Computed values

Formula & Space group & Case & Method & Calculated bandgap energy [eV] & experimental value \\
\hline
tetragonal Pu2Pt2Pb & #127 & - & r²SCAN & 0.00 & - \\
tetragonal CrInAl2 & #139 & - & r²SCAN & 0.00 & - \\
In4GaP3As2 & Imm2 & - & HSE & 1.03 & - \\
tetragonal Ba2Sc2P2O & #139 & - & HSE & 0.00 & - \\
monoclinic Al3BNP3 & #8 & under biaxial strain of -1% in the (010) plane & revM06 & 2.46 & - \\
orthorhombic HfV3SiC2 & #63 & - & HSE & 0.00 & - \\
tetragonal YIr2GeP & #107 & - & HISS & 0.00 & - \\
rhombohedral Sr2AsF & #166 & - & r²SCAN & 1.59 & - \\
trigonal GaSiO3 & #162 & +1.5% [1-100]/[0001] shear strain & HSE12 & 5.87 & - \\
monoclinic C7H4Br2O & #11 & under biaxial strain of -1.5% in the (010) plane & HSE06+D3 & 2.79 & - \\
tetragonal Zr3B2 & #127 & - & OFR2 & 0.00 & - \\
tetragonal Ti2MnRu3 & #123 & - & mBEEF & 0.00 & - \\
rhombohedral HgB2GeO6 & #148 & (11-20) biaxial strain, ε_∥ = -2.25%, ε_⊥ = 0 & HSE & 4.22 & - \\
orthorhombic C8H10 & #61 & under biaxial strain of -3% in the (100) plane & non-SCC DFTB+LJ (tight binding) & 8.10 & - \\
rhombohedral Ta2Ru5 & #166 & - & HSE & 0.00 & - \\
monoclinic K6Fe2O5 & #8 & +1.6% [001] uniaxial strain & PBEsol0 & 3.32 & - \\
orthorhombic AgZn2GaS4 & #42 & - & HSE & 2.68 & - \\
tetragonal Ta7CrAu4 & #107 & - & HISS & 0.00 & - \\
BSb & P42/mnm & +3.6% shear strain between [110] and [001] & r²SCAN & 0.70 & - \\
Fe2Co & P-3m1 & - & HSE12s & 0.00 & - \\
orthorhombic Au2SnSb & #26 & - & mBEEF & 0.00 & - \\
rhombohedral CdS (cadmium sulfide) & #160 & - & HSE & 2.15 & CdS (phase not stated): band gap 2.4 eV (direct, bulk) \\
Ti8SiC3 & R-3m & - & AM05 & 0.00 & - \\
tetragonal CaIr2In2 & #139 & uniaxial ε_[001] = +3%, ε_⊥ = 0 & WC & 0.00 & - \\